HSE06 gives a S dopant on a Cl site (SCl) in Mg$_{2}$PCl in P$\bar{6}$m2 (1 in 8) (remark: doubtful) a total spin magnetic moment of the cell of 0.000 μ_B and a highest spin magnetic moment among all atomic sites of 0.000 μ_B.

PBEsol gives the neutral P vacancy (VP) (next to 2 Al and 2 Ga) in aluminum gallium phosphide (AlGa$_{2}$P$_{3}$) in I$\bar{4}$m2 (30-atom cell) (remark: doubtful) a total spin magnetic moment of the cell of 0.988 μ_B.